Calculated properties

[GGA-PBEsol] CoCu3 (No. 65): magnetic moment = 0.36 μB/atom